Crystal; Symmetry; Case; Theory; Remark; Result
Hf3Rh4In; R-3m; neutral point defect O_i, periodic cell with 32 atoms; r²SCAN; -; displacement d_max of the most displaced host atom 0.540 angstrom
PdB11Si4; P1; far configuration; HSE; doubtful: it includes the strain energy of another functional's geometry; binding energy Eb of the defect pair (negative for attraction) -2.271 eV
VPd3; P63/mmc; point defect Ag_Pd, 1-in-18 replacement; HSE; doubtful: the cells may be in different spin or electronic states, so their differences needn't come from the stated change; "density of electronic states g(E) within roughly 0.4 eV on either side of the Fermi level 0.297 states/eV per atom; degree of spin polarisation around EF 17.72 %; largest single-site spin moment (m_max) 2.052 Bohr magnetons"
KC2N2I; C2/m; neutral point defect V_N, periodic cell with 24 atoms; r²SCAN; -; "total spin moment per cell 1 Bohr magnetons; largest single-site spin moment (m_max) 0.606 Bohr magnetons"
W9Mo2Si16; P1; near configuration; HSE; -; calculated highest occupied to lowest unoccupied eigenvalue gap 0.000 eV
AgRh3Ni3Pt2; Cm; -; HSE; -; calculated bandgap 0.0 eV
ordered MoS0.5Te1.5; P-6m2; neutral point defect S_i, 48-atom cell, μi = μi(pure element); GAM; doubtful: it includes the strain energy of another functional's geometry; E_form 2.3 eV
Sc2ZrIn; -; (100)-oriented film, film thickness ca. 13 Å, Miller indices {110} in the underlying tetragonal lattice, Li substitution at the outermost Sc positions; HISS; -; density of electronic states g(E) within roughly 0.2 eV on either side of the Fermi level 1.003 states/eV per atom
La2Y2PtCu3; Pmm2; -; r²SCAN; -; "theoretical density 7.434 g/cm^3; mean NN distance 2.842 angstrom; lattice constant a 3.922 angstrom; cell length b 4.532 angstrom; lattice parameter c 10.57 angstrom; mean bond length at the Y site for 7-fold coordination 3.033 angstrom"
Rh3Ga4; R-3m; neutral point defect V_Rh (11-fold site), periodic cell with 28 atoms; r²SCAN; -; density of electronic states g(E) within roughly 0.4 eV on either side of the Fermi level 0.377 states/eV per atom
MnNi4Ge(100) surface; C2/m; 3.7 Å thick layer; HSE; -; calculated bandgap 0.0 eV
MgVN2(11-20) surface; R-3m; 4.3 Å thick layer; r²SCAN; -; surface energy 2.4 J m⁻²
Li4Ca2MgSi2N6; C2/m; point defect Bi_Si, 1-in-4 replacement; evGW@r2SCAN; -; calculated highest occupied to lowest unoccupied eigenvalue gap 2.125 eV
Pd3Au3Ga2(10-10) surface; P-62m; 18.3 Å thick layer; r²SCAN; -; density of electronic states g(E) within roughly 0.2 eV on either side of the Fermi level 0.381 states/eV per atom
GeSi6C(11-20) surface; R3m; 3.7 Å thick layer; r2SCAN+SOC; -; electron affinity χ 4.5 eV
ordered Ga0.5Al0.5P0.25As0.75; Amm2; point defect Cd_Al (next to 2 As and 2 P), 1-in-8 replacement; HSE; -; substitution energy 2.0 eV